According to WC, a (11-20) slab of B₃As₂Sb (space group P3m1) (7.0 Å film) has an ionization energy of 4.9 eV. According to PBE, the (111) surface of Cd (space group Fm-3m) (7.6 Å film) (remark: doubtful: the k-mesh, or the interpolation on it, may be too coarse) has a density of states within about 0.2 eV of the Fermi level of 0.307 states/eV per atom.